{"compound": "hydroxyl-terminated α-Al2O3(0001) at a bridging OH coverage of 15.3 nm⁻²", "system": "Al atom (in C2H6Al; bonded to 2 C, and to 2 O of the surface) of the adsorbed product of the step O-H* + AlMe3 → O-AlMe2* + CH4, surface concentration Γ = 0.73 nm⁻²", "method": "PBEsol ΔSCF on r2SCAN+rVV10 geometries", "remark": "its lab check passed, but had no case like this; the product may have lower forms", "Al 2p3/2 relative binding energy (substrate line set to zero) [eV]": -0.54}